Calculated properties

Calculations on N diffusion along the coincidence interface of Ru(0001) with N-terminated TiN(111) (commensurate 16:13 interface supercell, rotated 13.9°, TiN strained 0.3%/0.3%) with r²SCAN (remark: this method missed its lab check; an idealized interface; some host atoms leave their sites in the lowest form) yield a segregation energy from its most stable site in bulk Ru (negative if bound) of -0.80 eV.
Calculations on a free-standing (110) film of 6 cation layers cut from tetragonal (P42/nmc) ZrO2 (indexed on a 3.6 × 3.6 × 5.2 Å cell, with 1 H2O taken up on each face per 26 Å² cell) with HSE06 on r2SCAN+rVV10 geometries (remark: the same calculation in r2SCAN+rVV10 missed its lab check; the bare film is only metastable; it may have no barrier to the lower form; only metastable) yield an energy change from the bare film (per H2O taken up, negative if favorable) of -1.658 eV.
Calculations on gaseous Co(Si(OH)3)Cp with r2SCAN-D4//ωB97X-D3(BJ) (remark: a ground state's spin is unsure) yield an energy of the doublet relative to the quartet of -10.1 kJ/mol.
With DD-r2SCAN, we obtain for a tin dopant on a hafnium site neighboring interstitial lithium (Sn_Hf–Li_i) in monoclinic hafnia (spin-polarized, total moment 0 μB at charge state +1 and 1 μB at charge state 0) (remark: one charge is never the lowest (negative U); such values missed their lab check) a vertical photoionization energy (electron release from charge 0) of 2.97 eV.
With LDA on rescaled PBEsol geometries, we obtain for the step running along the [010] direction on the (100) facet of cubic cobalt (Co) in Fm-3m, cubic (no reconstruction, monolayer-high, from the (501) vicinal surface with 8.7 Å wide terraces) (remark: such dipoles came out smaller than the few measured ones) a step dipole moment per period (positive if it lowers the work function) of 0.164 D.
Calculations on thermal (non-plasma) ALD of MoSi2 on the Mo/Si-terminated tetragonal MoSi2(110) surface, MoO2Cl2 first, then SiHCl3, then H2 (doses: 10 Pa for 2 s then 100 Pa for 10 s then 100 Pa for 10 s, with 5 s purges) with a mean-field microkinetic model on RPBE//rev-vdW-DF2 (worse than guessing on published processes) (remark: this model missed its lab check; some by-products' volatility is assumed; self-limited growth) yield a net Mo growth per cycle (400 °C) of 3.9 atoms/nm² and a net Si growth per cycle (400 °C) of 7.9 atoms/nm².
With harmonic transition-state theory on r2SCAN+rVV10//rev-vdW-DF2, we obtain for the step RhF6* + H* → RhF5* + HF* on Rh(111) with a preadsorbed H coverage of 9.9 nm⁻² (periodic surface cell of 1.01 square nanometres) (remark: the same calculation in rev-vdW-DF2 missed its lab check on clean surfaces' barriers; the energy of spin polarization is rev-vdW-DF2's; the barrier may be too low, as DFT didn't follow the whole path; DFT didn't follow the whole path; the slab's lower magnetic state isn't used; may be too fast, as any rise to the separated fragments isn't counted) a log10 of the forward rate constant in s⁻¹ (200 °C, per site at unit coverages) of 3.7, a log10 of the forward rate constant in s⁻¹ (300 °C, per site at unit coverages) of 5.4 and a log10 of the forward rate constant in s⁻¹ (400 °C, per site at unit coverages) of 6.6.
Calculations on transition state 2 in the cleavage of the Si-Si bond of Si(OH)3-SiH2F, a cluster model of Si, by H2O in aqueous solution (3 further explicit waters, in pure water, associative path; at this point: Si-Si breaks and H transfer) with ωB97M-V/SMD//B3LYP-D4 yield a Si-Si Wiberg bond order (bond to the leaving group) of 0.35, an intrinsic atomic orbital charge on the central Si of 1.80 e and an intrinsic atomic orbital charge on the leaving Si of 0.34 e.